{"compound": "O(2×1)/Mo(110) with threefold-hollow adsorption at θ_O = 0.5", "system": "surface Mo atom (bonded to O and 10 Mo, and to F of the adsorbate; 1.1 Å below the adsorbate-free surface's top heavy atom; one of 4 alike) beside reacted F2 (split into 2 × F (on Mo)), θ = 0.89 nm⁻²", "method": "r²SCAN+rVV10", "remark": "other products may be lower", "Mo–O bond length [Å]": 2.05, "minimum Mo–Mo bond length [Å]": 2.54, "max. Mo-Mo bond distance [Å]": 3.25, "interatomic distance of the Mo-F bond (substrate to adsorbate) [Å]": 2.32}
{"compound": "uncovered (111) face of CoSi2 with a terminal silicon–cobalt–silicon trilayer", "system": "Mo atom (bonded to 2 O and 2 Cl, and to 3 Co and 2 Si of the surface) of intact adsorbed MoO2Cl2, θ = 0.91 nm⁻²", "method": "r²SCAN+rVV10", "remark": "partly dissociated, with a bond stretched by over 18%", "Mo–O bond length [Å]": 2.04, "shortest Mo–Cl bond [Å]": 2.34, "distance from Mo to its farthest bonded Cl neighbor [Å]": 2.78, "closest Mo–Co contact distance to the surface [Å]": 2.51, "d_max(Mo–Co) to the surface [Å]": 2.64, "closest Mo–Si contact distance to the surface [Å]": 2.53}
{"compound": "(101) surface of α-cristobalite SiO2 with a single-silanol density of 4.9 nm⁻²", "system": "Mo atom (in Cl3MoO; bonded to O and 3 Cl, and to O of the surface) of the adsorbed product of the step O-H* + MoOCl4 → O-MoOCl3* + HCl, θ = 0.61 nm⁻²", "method": "r²SCAN+rVV10", "remark": "the product may have lower forms", "Mo–O bond length [Å]": 1.65, "shortest Mo–Cl bond [Å]": 2.31, "distance from Mo to its farthest bonded Cl neighbor [Å]": 2.33, "Mo–O bond length to the surface [Å]": 1.84, "height h above the top non-H atom of the adsorbate-free slab [Å]": 1.7}
{"compound": "Si0.5Ge0.5(100)-(2×1), with one H on each dimer atom", "system": "Mo atom (in Cl2HMoO; bonded to O, H and 2 Cl, and to Ge of the surface) of reacted MoO2Cl2 (split into Cl2HMoO (with H from the slab, on Ge) and O (on Si)), coverage 0.82 per nm²", "method": "r²SCAN+rVV10", "remark": "one random arrangement of the alloy; other products may be lower", "Mo–O bond length [Å]": 1.66, "Mo–H bond length [Å]": 1.68, "shortest Mo–Cl bond [Å]": 2.27, "distance from Mo to its farthest bonded Cl neighbor [Å]": 2.28, "Mo–Ge bond length to the surface [Å]": 2.63, "height h above the top non-H atom of the adsorbate-free slab [Å]": 2.4}
{"compound": "bare Ru(0001)", "system": "Mo atom (in ClMoO; bonded to O and Cl, and to 2 Ru of the surface) of reacted MoOCl4 (split into ClMoO (on Ru) and 3 × Cl (on Ru)), coverage 0.99 per nm²", "method": "r²SCAN+rVV10", "remark": "other products may be lower", "Mo–O bond length [Å]": 1.78, "Mo–Cl bond length [Å]": 2.28, "closest Mo–Ru contact distance to the surface [Å]": 2.30, "d_max(Mo–Ru) to the surface [Å]": 2.50, "height h above the top non-H atom of the adsorbate-free slab [Å]": 1.9}
{"compound": "clean Al(111)", "system": "Mo atom (in ClMoO2; bonded to 2 O and Cl, and to Al of the surface) of the adsorbed product of the step MoO2Cl2 → MoO2Cl* + Cl*, θ = 0.91 nm⁻²", "method": "r²SCAN+rVV10", "remark": "not fully relaxed in its magnetic state; the product may have lower forms", "Mo–O bond length [Å]": 1.83, "Mo–Cl bond length [Å]": 2.31, "Mo–Al bond length to the surface [Å]": 2.53, "height h above the top non-H atom of the adsorbate-free slab [Å]": 2.1}
{"compound": "clean Ir(111)", "system": "Mo atom (bonded to O and 4 Cl, and to 2 Ir of the surface) of intact adsorbed MoOCl4, θ = 0.98 nm⁻²", "method": "r²SCAN+rVV10", "remark": "partly dissociated, with a bond stretched by over 18%; at best metastable, as a reacted form is lower", "Mo–O bond length [Å]": 1.76, "shortest Mo–Cl bond [Å]": 2.29, "distance from Mo to its farthest bonded Cl neighbor [Å]": 2.82, "closest Mo–Ir contact distance to the surface [Å]": 2.49, "d_max(Mo–Ir) to the surface [Å]": 2.91, "height h above the top non-H atom of the adsorbate-free slab [Å]": 2.3}
{"compound": "amorphous InGaZnO4 bearing 6.9 OH groups per square nanometer", "system": "Mo atom (bonded to 2 O and 2 Cl, and to 2 O of the surface) of intact adsorbed MoO2Cl2, θ = 0.86 nm⁻²", "method": "r²SCAN+rVV10", "remark": "one small patch, and a learned potential made the glass; the surface is metastable, as it has a lower form; partly dissociated, with a bond stretched by over 18%; at best metastable, as a reacted form is lower; a bond of the surface opens", "Mo–O bond length [Å]": 1.71, "shortest Mo–Cl bond [Å]": 2.36, "distance from Mo to its farthest bonded Cl neighbor [Å]": 2.81, "closest Mo–O contact distance to the surface [Å]": 1.91, "d_max(Mo–O) to the surface [Å]": 2.27, "height h above the top non-H atom of the adsorbate-free slab [Å]": -0.1}
{"compound": "hydroxylated MgO(111) surface with 13.1 bridging OH groups per nm²", "system": "Mo atom (in ClMoO2; bonded to 2 O and Cl, and to 3 O of the surface) of the adsorbed product of the step O-H* + MoO2Cl2 → O-MoO2Cl* + HCl, θ = 1.09 nm⁻²", "method": "r²SCAN+rVV10", "remark": "the product may have lower forms", "Mo–O bond length [Å]": 1.70, "Mo–Cl bond length [Å]": 2.44, "closest Mo–O contact distance to the surface [Å]": 1.85, "d_max(Mo–O) to the surface [Å]": 2.42, "height h above the top non-H atom of the adsorbate-free slab [Å]": 1.6}
{"compound": "H/Si(111) (1 ML, one H on each top Si)", "system": "Mo atom (in ClMoO2; bonded to 2 O and Cl, and to Si of the surface) of the adsorbed product of the step Si-H* + MoO2Cl2 → Si-MoO2Cl* + HCl, θ = 0.87 nm⁻²", "method": "r²SCAN+rVV10", "remark": "the product may have lower forms", "Mo–O bond length [Å]": 1.69, "Mo–Cl bond length [Å]": 2.26, "Mo–Si bond length to the surface [Å]": 2.55, "height h above the top non-H atom of the adsorbate-free slab [Å]": 2.5}